Computed values

Calculations on the triclinic HfZrO₄(001) [baddeleyite (001)]/monoclinic BiVO₄(010) interface with r2SCAN+rVV10 with HSE06 band edges yield a valence offset (film less substrate) of -0.581 eV and a conduction offset (film less substrate) of 1.65 eV.
With r2SCAN+rVV10, we obtain for Pm-3m SrMg(110) on Pm-3m FeCo(110) a work of separation of 2.41 J/m², a shortest distance across of 2.69 Å and a contact potential of -2.07 eV.
With r2SCAN+rVV10, we obtain for hexagonal Al₅C₃N(0001) covered by NaCl-type LuN(100) a work of separation of 1.15 J/m², a shortest distance across of 2.11 Å and an interface dipole of -0.679 eV.
Calculations on orthorhombic BaZnOS(110) covered by trigonal CaMg₂N₂(0001) with r2SCAN+rVV10 yield a work of separation of 1.57 J/m², a shortest distance across of 2.03 Å and an interface dipole of -1.02 eV.